First-principles data

crystal & system & method & remark & Rice-Wang change in the work of separation per solute atom (negative if embrittling) (solute at its most stable site on either fracture surface) [eV] \\
\hline
Sn at the bcc Mo Σ19 (116)[1$\bar{1}$0] symmetric tilt boundary & one solute atom per 0.61 nm² & RPBE & only its sign in r2SCAN was checked against measurements & -1.59 \\